First-principles data

Formula & Space group & System & Functional & Electronic DOS in a window of about ±0.2 eV centered on the Fermi energy [states/eV per atom] & Average band velocity magnitude at E$_{F}$ [10⁵ m/s] \\
\hline
tetragonal Co$_{2}$RhTa & No. 123 & ε$_{biax}$ = -3% in the (100) plane & DFT-LDA & 0.915 & 2.984 \\